crystal; system; method; remark; ²H NMR quadrupolar coupling parameter C_Q [MHz]; EFG asymmetry parameter η
amorphous-phase InGaZnO4; "H atom (of a hydroxyl; nearest O at 0.981 and 1.90 Å; its O has In at 2.14 Å (which has 6 O), Zn at 2.21 Å (6 O)) at interstitial H (charge +1; as a hydroxyl; nearest metals Zn at 2.5 Å, Zn at 2.5 Å, In at 2.6 Å, In at 2.8 Å and In at 3.1 Å)"; HSE06 on r2SCAN geometries; "such values missed their lab check, which had only other elements; a learned potential made the glass; includes a lasting rearrangement of the glass"; 0.247; 0.09